DFT results

alpha-quartz SiO2 in P3221, Mg on Si's site next to Mg on Si's site, in its lowest form at each charge / hybrid DFT (HSE06) (remark: not checked against measurements) / shift of the defect formation energy on -1.5% hydrostatic volume change, q = -2, Fermi level pinned at the valence band maximum 85 meV / shift of the defect formation energy on +1.5% hydrostatic volume change, q = -2, Fermi level pinned at the valence band maximum -88 meV / strain-induced shift in formation energy under +2% in-plane biaxial strain on (001), q = -2, EF = E_VBM -171 meV / formation energy at +1% strain under [100] uniaxial stress relative to the unstrained crystal, charge state -2, energetically most favourable orientation, Fermi level at the valence band maximum -96 meV
(2×1)-reconstructed Ge(100) surface with each dimer atom capped by a single H, etch step (*Ge)2(*GeH)Ge• + F2(g) → (*Ge)2(*GeH)GeF + F(g) (the dangling bond taking F from F2), 1.28 nm² slab model / r²SCAN+rVV10 (remark: its k-points omit Γ, so the gap may be too wide) / energy of the highest occupied state of the initial slab, referenced to vacuum -4.93 eV / vacuum-aligned LUMO level of the starting slab -4.18 eV
O2* → 2 O* on CH2CHCH2-precovered Rh(211) (2.8 CH2CHCH2/nm²), lateral cell area: 1.07 nm² / harmonic transition-state theory on RPBE//rev-vdW-DF2 (remark: any barrier to entering the layer is left out) / log10(sr) at 300 °C, with sr the reactive sticking coefficient without blocking by the layer 0.0
fluorinated wurtzite ZnO(10-10) (F coverage 11.9 nm⁻²), surface Zn atom (bonded to 3 O, and to Cl of the adsorbate; 2.6 Å below the adsorbate-free surface's top heavy atom) beside reacted TiCl4 (split into Cl3Ti (on F, O and Zn) and Cl (on Zn)), surface coverage 0.75 nm⁻² / PBEsol ΔSCF on r²SCAN+rVV10 geometries (remark: its lab check passed, but had no case like this; the surface is metastable, as it has a lower form; other products may be lower) / Zn 2p3/2 chemical shift referenced to the substrate's own Zn 2p3/2 line 0.21 eV
non-crystalline Ga-Zn oxide of metal composition Ga:Zn = 5:1, Ga atom (with a share of the trapped electrons; neighbours O at 1.86, 1.90 and 1.95 Å; nearest metal Ga at 2.46 Å; 1.48 Å from the defect) at an O vacancy with one H 2.1 Å away (charge -1; as H on metal; the missing O was bonded to 3 Ga; the metals nearest to the vacant site are Ga at 1.5 Å, Ga at 1.7 Å, Ga at 2.5 Å, Ga at 3.5 Å and Zn at 3.5 Å) / DFT (r2SCAN) (remark: such values missed their lab check; a learned potential made the glass; metals trap two of the electrons; the sign means little, as η is near 1) / ⁷¹Ga quadrupolar coupling constant C_Q 18.5 MHz / EFG tensor asymmetry 0.90
the reaction Ni(CO)4* → Ni(CO)3* + CO* on Al/Ni-terminated NiAl(110) precovered with 10.7 H per nm², 0.94 nm² cell / harmonic transition-state theory on rev-vdW-DF2 (remark: this method missed its lab check on clean surfaces' barriers; the saddle has no imaginary mode on a rigid slab; the layer rearranges into a higher form than its reference, and a lower one may exist; any barrier to entering the layer is left out; may be too fast, as any rise to the separated fragments isn't counted) / log10(sr) at 300 °C, with sr the reactive sticking coefficient without blocking by the layer -2.7
diffusion of the pair of substitutional Zn and a vacancy on Si sites along the coincidence interface of tetragonal MoSi2(110) with Ti-terminated TiN(111), 4:9 coincidence cell, rotation angle 0.1°, TiN strained by 0.9% and 0.6% / RPBE (remark: the same calculation in r2SCAN missed its lab check; an idealized interface; may be too low, as the bulk's cell is small) / defect segregation energy with respect to bulk MoSi2 (negative = bound) -1.59 eV
bare Ru(0001) surface, Cl atom (in Cl3Si; bonded to Si) of the adsorbed product of the step SiCl4 → SiCl3* + Cl*, surface coverage 0.99 nm⁻² / r²SCAN+rVV10 (remark: the product may have lower forms) / bond distance R(Cl–Si) 2.06 Å / z − z(top heavy atom of the adsorbate-free surface) 3.9 Å
a-InGaZnO (In:Ga:Zn = 2:1:1), O atom (bonded to 3 In and 1 Zn at 2.11 to 2.20 Å), defect-free quenched configuration #8 / HSE06 on r²SCAN geometries (remark: such values missed their lab check; a learned potential made the glass) / nuclear quadrupole coupling constant C_Q of ¹⁷O -0.96 MHz
aluminum nitride, Li-Ge pair (Li_Al–Ge_Al), charge 0, spin 1/2, about Cs symmetry, nucleus: Al with 4 N at 1.87 to 1.90 Å, 1.89 Å from the atom with the most spin / r²SCAN on HSE06 geometries / ²⁷Al CQ 4.29 MHz / atomic spin population (Voronoi partitioning) -0.003 electrons
4H-SiC:Be (P63mc, [Be] = 3.0×10²¹ cm⁻³, 6.25% of C sites), dopants: neutral and periodic, site: quasi-cubic, neighbors: 4 Si, lattice: undoped r2SCAN, site symmetry: 3m, SOC: off / DFT (r2SCAN) (remark: not checked against measurements; another form is close in energy, and other methods may prefer it; the valence band edge is ill-defined) / calculated band center of the majority-spin Be p states within the gap relative to E_VBM 0.68 eV / calculated E − EV at the bottom of the majority-spin Be p gap level 0.10 eV / calculated upper edge of the majority-spin beryllium p level in the band gap above the valence-band maximum 1.01 eV / occupied fraction of the majority-spin Be p-derived defect level in the energy gap 96 % / share on Be of the majority-spin Be p level in the gap 29 %
wurtzite GaN in P63mc, Hg on Ga's site, charge 0, spin 1/2, about Cs symmetry, nucleus: Ga with 4 N at 1.93 to 1.94 Å, 1.94 Å from the atom with the most spin, mean of 2 alike / PBEsol on HSE06 geometries (remark: the isotropic part lacks core polarization) / A_iso(⁶⁹Ga) -52.4 MHz / dipolar hyperfine coupling T(⁶⁹Ga) (A∥ = A_iso + 2T) 1.82 MHz
niobium nitride in P-6m2, Ag atom occupying a Nb lattice site (Ag_Nb) / DFT (r2SCAN) / q_Bader(Ag) 0.30 e / local magnetic moment on Ag 0 Bohr magnetons / trace of the relaxation volume tensor 2.0 Å^3 / shortest Ag-N interatomic distance 2.39 Å / shortest Ag-Nb interatomic distance 2.81 Å
a single Ni adatom on Nb(100) / RPBE (remark: the same calculation in r2SCAN+rVV10 missed its lab check on metal adatoms) / adsorption energy relative to the free atom (negative = bound) -4.530 eV
monoclinic hafnium oxide in P2_1/c, F-Ba pair (F_O–Ba_Hf), charge 0, spin 1/2, on the O site with 3 Hf at a mean 2.08 Å, about C1 symmetry, nucleus: O with 3 Hf at 2.05 to 2.11 Å, 2.66 Å from the atom with the most spin / r²SCAN on HSE06 geometries (remark: this charge is never the stable one) / e²qQ/h for ¹⁷O -0.54 MHz / atomic spin population (Voronoi partitioning) 0.028 electrons
RuTi in Pm-3m, Na migration by the vacancy mechanism, on Ti's site, paired with a vacancy of Ti / DFT (r2SCAN) (remark: not checked against measurements; an upper bound; activation energies built on it missed their lab check) / migration barrier in all three dimensions 2.53 eV / highest transition-state energy among the impurity hops, referenced to the ground-state impurity–vacancy complex 1.33 eV